We ran DFT (r2SCAN) on the (102) facet of Ca2Hg (space group #62) and found that its specific surface energy is 0.63 J m-2.

We ran DFT (r2SCAN) on the (30-2) surface of Y2Mo3Si4 (space group P21/c) and found that its specific surface energy is 1.96 J m-2.

When the (011) facet of CaCu6Ge2 (space group #63) is calculated with DFT (r2SCAN), the specific surface energy is 1.14 J m-2.

We ran DFT (r2SCAN) on the (100) facet of L10 CuAu and found that its specific surface energy is 1.29 J m-2.